1. CaSb2F12 [C2], sheet, 1 layer: DFT-LDA (remark: doubtful: it includes the strain energy of another functional's geometry) formation energy -2.58 eV per atom
2. Hf2TaS5Te [Cm]: r2SCAN+D3(BJ) formation energy -1.50 eV per atom
3. Sn3Ni2 [P63/mmc]: GGA-PBEsol formation energy -0.26 eV per atom
4. Ga4Al4Ti4Cd3Li [Fmm2]: MACE-MPA-0 (machine-learned potential) formation energy -0.25 eV per atom
5. Ga2Al2La3 [Immm]: GGA-PBEsol formation energy -0.50 eV per atom
6. Ca2Co2BC [Imma]: r²SCAN formation energy -0.22 eV per atom
7. Cu8Ti [I4/mmm]: PET-OMat-S (machine-learned potential) formation energy 0.01 eV per atom
8. CrMnAl2 [P4mm]: PET-OMat-S (machine-learned potential) formation energy -0.20 eV per atom
9. Ga5Co2Ba [Immm]: MACE-MPA-0 (machine-learned potential) formation energy -0.35 eV per atom
10. Zn3Ga2Sn3N8 [P-4]: vdW-DF3-opt1 formation energy -0.21 eV per atom
11. Ga5Co2La [Immm]: DFT-LDA (remark: doubtful: it includes the strain energy of another functional's geometry) formation energy -0.50 eV per atom
12. 1T-TiSSe, 2D form, 1-layer: DFT-LDA (remark: doubtful: it includes the strain energy of another functional's geometry) formation energy -1.25 eV per atom
13. InAg6Ni3Sb [Cm]: HSE formation energy 0.11 eV per atom
14. HgCd3Se4 [Pmn21]: r2SCAN+SOC (remark: doubtful: it includes the strain energy of another functional's geometry) formation energy -0.64 eV per atom
15. Hg4SSe3 [Amm2]: SCAN+rVV10 formation energy -0.18 eV per atom
16. AgNi2La2 [P4/mbm]: GGA-PBEsol formation energy -0.29 eV per atom
17. InSbSTe2 [Pm], 2D form, 1-layer: MS-PBEl (remark: doubtful: it includes the strain energy of another functional's geometry) formation energy -0.22 eV per atom
18. CdSr2Sb2 [Cmc21]: PET-OMAD-S (machine-learned potential) formation energy -0.86 eV per atom
19. IrLaMgSi2 [I-4m2]: GGA-PBEsol formation energy -0.74 eV per atom
20. Ru5Co3Zr6Mg2 [Pm]: SOGGA (remark: doubtful: it includes the strain energy of another functional's geometry) formation energy -0.39 eV per atom
21. Ga3RuY3Ge2 [P-62m]: GGA-PBEsol formation energy -0.80 eV per atom
22. MoRh2Zn [P4/mmm]: TM (remark: doubtful: it includes the strain energy of another functional's geometry) formation energy -0.32 eV per atom
23. AlIn4P2As3 [Cm]: r²SCAN formation energy -0.43 eV per atom
24. Pd4Pt [I4/m]: MACE-MPA-0 (machine-learned potential) formation energy -0.02 eV per atom